Simulation summary

| Crystal | Symmetry | System | Functional | Result |
|---|---|---|---|---|
| trigonal Ga2BSb3 | No. 156 | - | DFT (PBEsol) | density 5.747 g/cc; average nearest-neighbour interatomic distance 2.454 Å; lattice parameter a 4.107 Å; lattice parameter c 10.20 Å; avg. NN distance at the B site (4 neighbors) 2.415 Å |
| cubic Ba2ZrTiO6 | No. 225 | at 6 GPa | DFT (PBEsol) | density 6.449 g/cc; average nearest-neighbour interatomic distance 2.149 Å; minimum nearest-neighbour distance for Ti 1.958 Å |
| trigonal Ti3Cr3Al2C4 | No. 156 | - | DFT (PBE) | density 4.803 g/cc; average nearest-neighbour interatomic distance 2.158 Å; lattice parameter a 2.996 Å; lattice parameter c 17.86 Å; average first-shell bond length around the Cr site 2.026 Å |
| trigonal Co3PdMn2 | No. 156 | - | DFT (PBEsol) | density 9.723 g/cc; average nearest-neighbour interatomic distance 2.430 Å; lattice parameter a 2.518 Å; lattice parameter c 12.23 Å; avg. NN distance at the Mn site (12 neighbors) 2.474 Å |